Calculated properties

[r2SCAN] Ba1 Ir1 O6 Ti1 (space group P312): shear modulus = 37 GPa, tensile modulus = 99 GPa